When the reaction CH3CH2OH* + N(CH3)2* → HN(CH3)2* + CH3CH2O* on Mo(110) is calculated with r2SCAN+rVV10//rev-vdW-DF2 (remark: the same calculation in rev-vdW-DF2 missed its lab check), the transition-state energy relative to the separately adsorbed reactants is 0.47 eV. We ran optB88-vdW//rev-vdW-DF2 on c-[C(C(CH₂)(CH₃))CHCHC(CH₃)CHCH]* + O* → c-[C(C(CH)(CH₃))CHCHC(CH₃)CHCH]* + OH* on Ru(0001) (remark: the same calculation in rev-vdW-DF2 missed its lab check) and found that its transition-state energy relative to the separately adsorbed reactants is 1.63 eV.